Simulation summary

InGaZnO4 in the amorphous phase, O atom (bonded to 3 In and 1 Zn; 3.12 Å from the defect) at interstitial H (charge +1; as a hydroxyl; nearest metals Ga at 2.4 Å, Ga at 2.5 Å, In at 2.5 Å, In at 2.6 Å and Zn at 3.3 Å)
functional: r2SCAN
remark: not checked against measurements; a learned potential made the glass; without the cell's charged background, about 0.2 eV higher per unit of positive charge; with the core hole its sign may differ
initial-state chemical shift of the O 1s binding energy from its mean in the defect-free film: 0.03 eV
O 1s BE shift (initial state only, same atom, defective minus pristine): 0.10 eV